acidic Si–O hydrolysis (cluster: Si(OH)$_2$F-OSiH$_3$, model for: SiO$_2$, etchant: aq. H$_3$O⁺), 2 further explicit waters, etchant at 1 mol/L, associative path by ωB97M-V/SMD//B3LYP-D4 (remark: this method missed its lab check; probably too high, as the hydronium must stay beside the bond) -> ΔG‡(25 °C, largest rise from reactants or any earlier minimum) 78.3 kJ/mol, log10 of the pseudo-first-order Eyring rate constant per bond in s⁻¹ at 25 °C and 1 mol/L etchant -0.9, Eyring log(k$_2$/M⁻¹ s⁻¹) per bond at 25 °C and infinite dilution -0.9
diamond cubic Si (Fd-3m), Mg on Si's site, net spin 3 μB at charge +1 and 2 μB at charge 0 by HISS (remark: the spin is unsure; this method missed its lab check) -> donor level (+1/0) above E$_v$ 0.35 eV, donor level (+1/0) below E$_c$ 1.07 eV; vs measured: Si (Fd-3m): defect level below the conduction band = 107.5 meV (for Mg, donor, optical ionisation energy)